First-principles data

According to DFT-r2SCAN, cubic Si7As (No. 215) has a density of 2.77 g/cm3, a ΔE vs. competing phases of 97 meV atom⁻¹, an E_coh per atom of 4.38 eV atom⁻¹ and a total DOS at the Fermi energy of 0.30 per eV per atom. At the DFT-r2SCAN level, trigonal Ru2Al2Si (No. 164) shows a total magnetic moment per atom of 0.00 μB per atom. According to DFT-r2SCAN, hexagonal YbCd2 (No. 194) has a heat of formation of -0.36 eV atom⁻¹. At the DFT-HSE06 level, rhombohedral Li7Au2N3 (No. 166) shows a computed band gap of 1.02 eV.